Simulation summary

HSE06 gives an Al atom (bonded to 5 O at 1.84 to 2.12 Å and 1 As at 2.73 Å; bonded to the added O; 1.4 Å into the amorphous Al2O3 from the interface) at an As dangling bond (backed by one Al, one Ga and one In) with added OH (charge -1; spin moment 1 μB; 0.1 Å into the In0.5Ga0.5As from the interface) in a stack of Al$_2$O$_3$ on arsenic-terminated (001) In$_{0.5}$Ga$_{0.5}$As (remark: one small model of the interface; the alloy is an ordered stand-in; the passivant doesn't stay bonded at the defect; the defect has rebonded away from its first site) a ground-state IAO charge of Al of 1.13 e.
HSE06 gives an added Al atom (bonded to 3 N at 1.84 to 1.91 Å; 2.1 Å into the amorphous Si3N4 from the interface) at a Si dangling bond (backed by three N) with Al in place of the Si (charge -1; spin moment 1 μB; 2.1 Å into the amorphous Si3N4 from the interface) in a stack of SiO2 on Si3N4 (remark: one small model of the interface) a ground-state IAO charge of Al of 0.70 e.
HSE06 predicts that an Al atom (bonded to 3 O at 1.80 Å; 1.8 Å from the defect's centre; 2.2 Å into the amorphous Al2O3 from the interface) at an O vacancy (charge +1; spin moment 1 μB; 2.6 Å into the amorphous Al2O3 from the interface) in a stack of amorphous Al$_2$O$_3$ film on amorphous SiO$_2$ (remark: one small model of the interface) has a ground-state IAO charge of Al of 0.97 e.